DFT results

TaCo2 (space group Fd-3m), Cr substituting for Co, 1 in 16 by HSE06 (remark: doubtful) -> energy of substitution -0.04 eV
SnIr2U2 (100) surface (space group #127), 11.4 Å thick film by PET-OMat-S (machine-learned potential) -> E_surf 1.50 J m⁻²
SnSi2Ge3C2 (space group Pmm2) by PET-OMat-S (machine-learned potential) (remark: doubtful: the cell and its end members may not have kept one structure) -> formation energy referenced to the Pmm2 phases of SnSi5C2 and SnGe5C2 18.66 meV/atom
CuCo3 (space group #59) by SevenNet-0 (machine-learned potential) -> Debye temperature derived from elastic moduli 376.5 K
B2 cobalt aluminide (space group #221), tantalum on the cobalt site, site fraction 1/16 by r2SCAN (remark: doubtful) -> lattice parameter a 2.867 Å, mean distance between the dopant and its 8 nearest neighbours 2.624 Å, relative variation of the volume per atom 4.721 %
Sr3GeN3 (space group #148) by r2SCAN -> average electron effective mass 0.95 m0
Ti5Pt5Ge3Si2 (space group Cm), Pb substituting for Si (site 2 of 2), 1 in 6 by r2SCAN -> theoretical largest Eg near the Fermi energy 1.079 eV, theoretical gap between the highest occupied and lowest unoccupied levels 1.079 eV
Hf4C2SbTe (space group #187), silicon on the antimony site, site fraction 1/4 by rMS-RPBEl -> electronic density of states near the Fermi level (within about 0.4 eV) 0.331 states/eV per atom
Nb2Zr3Hf3N8 (space group #12), neutral carbon interstitial defect, 48-atom host supercell, chemical potentials taken from the elemental phases by r2SCAN -> formation energy 5.98 eV
CuNiS4 (space group #15), 2D sheet, number of layers: 1 by LDA (remark: doubtful: it includes the strain energy of another functional's geometry) -> ΔHf -0.21 eV atom⁻¹
Al2RhZr6 (space group #189) by HSE06 -> electronic density of states near the Fermi level (within about 0.4 eV) 0.800 states/eV per atom
K4HgP2 (space group R-3m), (11-20) surface, 5.6 Å film by PET-OMat-S (machine-learned potential) -> E_surf 0.21 J m⁻²
AlAg4La5 (101) surface (space group #123), 11.0 Å thick film by HISS -> work function Φ 3.04 eV
NiIrY2 (110) surface (space group #38), 8.4 Å thick film by HSE06 -> theoretical band gap 0.00 eV
ordered Sn0.25Ge0.75 (010) surface (space group #44), H-terminated 13.7 Å slab by r2SCAN -> work function Φ 4.33 eV
wurtzite indium arsenide (space group #186), bismuth on the indium site, site fraction 1/18 by optPBE-vdW (remark: doubtful: it includes the strain energy of another functional's geometry) -> energy of substitution 1.10 eV
Cs2GeBrCl4I (space group #107) by PET-OMat-S (machine-learned potential) -> Debye temperature derived from elastic moduli 110.1 K
Ta2TiGe6 (001) surface (space group #21), 20.2 Å thick film by r2SCAN -> electronic density of states near the Fermi level (within about 0.2 eV) 0.532 states/eV per atom
Y3GeC (space group Cmcm), neutral Ge vacancy, 30-atom cell, from the pure elements by PBEsol -> formation energy 2.73 eV
ScAuSnS2Se (space group Cmcm), As substituting for Se, 1 in 6 by r²SCAN+D3(BJ)-ATM -> energy of substitution 1.45 eV
IrFe7 (space group #139) by MS0 -> electronic density of states near the Fermi level (within about 0.4 eV) 0.842 states/eV per atom, spin polarisation of the electronic states near the Fermi level 6.96 %, highest spin magnetic moment among all atomic sites 2.674 μB
Mg3ZnO4 (space group P-43m), neutral Zn vacancy, 32-atom cell by r2SCAN -> total spin magnetic moment of the cell 2 μB, highest spin magnetic moment among all atomic sites 0.338 μB
HfSnS4 (space group Imma), Al substituting for Hf, 1 in 4 by r2SCAN -> lattice parameter a 7.111 Å, b lattice parameter 7.400 Å, length of lattice vector c 10.45 Å, mean distance between the dopant and its 6 nearest neighbours 2.445 Å, relative variation of the volume per atom -2.390 %
Co3GaC (space group Pm-3m), B substituting for C, 1 in 7 by HSEsol -> electronic density of states near the Fermi level (within about 0.4 eV) 0.364 states/eV per atom
BiSb2GaSe6 (space group #8), 2D sheet, 3-layer by HSEsol+SOC -> theoretical band gap 0.72 eV
In4NiPt2 (space group #166) by PET-OMat-S (machine-learned potential) -> ΔHf -0.34 eV atom⁻¹
SnPtMg (space group #189), nickel on the platinum site (next to 3 Mg and 6 Sn), site fraction 1/9 by r²SCAN+rVV10 -> energy of substitution 0.91 eV
La4Te2SeS5 (space group #1) by PBEsol -> ΔHf -1.74 eV atom⁻¹
In3La5 (space group #140) by PBEsol -> elastic modulus C33 59.09 GPa, elastic modulus C44 11.77 GPa, Poisson's ratio (Voigt–Reuss–Hill average) 0.343, isotropic aggregate VP 3.082 km/s, transverse sound velocity vt of the polycrystalline aggregate 1.507 km/s, Debye temperature derived from elastic moduli 160.4 K
MnGa2S2Se2 (space group P1), neutral S interstitial, 35-atom cell by PBEsol -> total spin magnetic moment of the cell 25 μB, highest spin magnetic moment among all atomic sites 4.150 μB
Y2SSeH2 (space group #164), neutral vacant yttrium site, 24-atom supercell by PBEsol (remark: doubtful: the moment doesn't fit the electron count, so bands are partly filled on this k-mesh) -> total spin magnetic moment of the cell 1.89 μB, highest spin magnetic moment among all atomic sites 0.249 μB
RhV15 (space group #221), neutral vacant vanadium site (site 1 of 4), 32-atom supercell, Rh-rich conditions by r2SCAN -> formation energy 2.72 eV